DFT results

* CdCl2-type NiCl2: r2SCAN+rVV10//rev-vdW-DF2 (remark: not checked against measurements; open d shells are described poorly without a U) harmonic formation free energy at 200 °C relative to solid Ni and gaseous Cl2 at 1 bar -0.882 eV/atom, harmonic formation free energy at 300 °C relative to solid Ni and gaseous Cl2 at 1 bar -0.830 eV/atom, harmonic formation free energy at 400 °C relative to solid Ni and gaseous Cl2 at 1 bar -0.778 eV/atom
* dissociative attachment process e + TaCl3Br → Br + TaCl3⁻ in the gas phase: PBE0-D3(BJ)//ωB97X-D3(BJ) (remark: not checked against measurements; a ground state's spin is unsure) thermodynamic threshold (T = 0 K) 2.35 eV
* gas-phase dissociation P(tBu)Cl2⁺ → P(tBu)Cl + Cl⁺: ωB97M-V//ωB97X-D3(BJ) (remark: not checked against measurements) E_diss at 0 K 7.85 eV
* NiAl [Pm-3m, #221], O_i, H2O and H2 partial pressures of 1 bar each, compound formation neglected: r2SCAN+rVV10 on rescaled r2SCAN geometries (remark: not checked against measurements) log10 of the oxygen solubility (atoms per host atom) at 100 °C -23.5, log10 of the oxygen solubility (atoms per host atom) at 400 °C -13.3, log10 of the oxygen solubility (atoms per host atom) at 800 °C -8.4
* an isolated pair of neutral Ti and Co atoms, lowest electronic state found, relative to the separate atoms: scalar-relativistic ωB97M-V (remark: not checked against measurements) E_int at R = 0.5 Å 1066.0 eV, E_int at R = 0.6 Å 537.2 eV, E_int at R = 0.7 Å 285.2 eV, E_int at R = 0.8 Å 159.8 eV, E_int at R = 0.9 Å 92.67 eV, E_int at R = 1 Å 53.69 eV
* wurtzite AlN with 25% B on the cation sublattice, the B atoms filling neighboring basal planes in turn, σ = 0, Al36B12N48 supercell: HSE06 on r2SCAN+rVV10 geometries (remark: this method missed its lab check) theoretical band-gap energy (counting any defect levels) 4.7 eV
* [Sn(C3H2O4)(OH)4]²⁻ anion in water, octahedral, singlet, ligand bound by 2 carboxyl O; ligand, in any protonation state: malonate: ωB97M-V/SMD//B3LYP-D4 with no outer waters highest occupied molecular orbital (HOMO) energy -9.869 eV, ε_LUMO (orbital may be diffuse) 0.589 eV, continuum solvation energy -803.5 kJ mol⁻¹, dipole moment about the center of mass 8.55 D
* clean silicon (001) 2×1 surface under an equibiaxial in-plane strain of +1.5%, reaction BH3(g) → BH2* + H* (dissociative adsorption) at the two atoms of one dimer (bare Si and bare Si), 2.44 nm² supercell: RPBE//r2SCAN+rVV10 (remark: r2SCAN+rVV10 missed its lab check on barriers) activation barrier relative to the adsorbed state 0.06 eV, apparent barrier referenced to separated reactants -1.63 eV, reverse reaction barrier 0.03 eV
* Ga-Zn-O in the amorphous phase (Ga:Zn at. ratio 1:2), O atom (bonded to 1 Ga and 2 Zn at 1.83 to 2.02 Å), pristine structure from quench run 1: HSE06 on r2SCAN geometries (remark: such values missed their lab check; a learned potential made the glass) ¹⁷O NMR quadrupolar coupling parameter C_Q 5.06 MHz
* amorphous InGaZnO4, 13 non-hydroxyl O atoms (those within 4 Å of the defect) at interstitial H (charge -1; as a hydroxyl; nearest metals Zn at 2.4 Å, Zn at 2.4 Å, Zn at 2.5 Å, In at 2.7 Å and Ga at 2.8 Å): r²SCAN (remark: not checked against measurements; a learned potential made the glass; metals trap two of the electrons, and in HSE06 such forms are almost never as stable as charge +1; includes a lasting rearrangement of the glass; without the cell's charged background, about 0.2 eV higher per unit of positive charge) mean O 1s binding energy shift in the initial-state approximation, relative to the same atoms without the defect 0.00 eV
* adsorbed SiBr2I on the silicon-terminated (210) surface of TiSi (indexed with b < c < a): rev-vdW-DF2 (remark: this method missed its lab check; some starts fell apart, so it may be short-lived) formation energy relative to HBr(g), SiH4(g), HI(g) and H2(g) -4.32 eV
* cleavage of hydrogen from surface-bound CH2CHCH, with CHCHCH and H both staying adsorbed, on tetragonal WSi2(112) terminated by silicon: harmonic transition-state theory on RPBE//rev-vdW-DF2 log10 of the rate constant of the forward reaction in s⁻¹ at 200 °C -1.8, log10 of the rate constant of the forward reaction in s⁻¹ at 300 °C 0.9, log10 of the rate constant of the forward reaction in s⁻¹ at 400 °C 2.7, log10(k_rev/s⁻¹) at 300 °C, per site at unit coverages 0.5
* pyridine* on clean Ti(0001), intact molecule, surface coverage 0.84 nm^-2: r2SCAN+rVV10 (remark: the slab's magnetism is unchecked; the slab's magnetism is probably much exaggerated) change in surface work function due to the adsorbate -0.47 eV, size of the Hirshfeld-partitioned spin moment on the adsorbed species 0.15 μ_B
* H-terminated Si0.5Ge0.5(100)-(2×1) surface with one H per dimer atom, etch step (*Si)SiF3 + HF(g) → *SiH + SiF4(g) (HF breaking the last Si-Si back bond; once the site has reacted with 2 HF), initial coordination shell of one Si at the site: 3 F at 1.58, 1.59 and 1.59 Å, 1 Si at 2.33 Å, supercell area 1.22 nm²: r2SCAN+rVV10 (remark: this method missed its lab check on barriers; one random arrangement of the alloy) activation barrier relative to the adsorbed state 1.49 eV, energy of the TS referenced to the separated reactants 1.18 eV, backward barrier from the adsorbed product state 2.99 eV
* an isolated pair of neutral S and Sr atoms, lowest electronic state found, relative to the separate atoms: scalar-relativistic MP2 (remark: not checked against measurements) E_int at R = 1.8 Å 2.813 eV, E_int at R = 2 Å -1.116 eV, E_int at R = 2.2 Å -2.844 eV
* F on O's site in amorphous In-Ga-Zn oxide (In:Ga:Zn = 3:1:2), at an O site originally bonded to Ga at 1.85 Å, Zn at 2.02 Å, Zn at 2.05 Å, In at 2.11 Å: r²SCAN (remark: a learned potential made the glass; not checked against measurements; one site in one model; in a larger cell the conduction band may take its electrons; the ion has left its site, so it's more like an interstitial near a neutral vacancy; includes a lasting rearrangement of the glass) E_CBM - E(1+/1−) -0.88 eV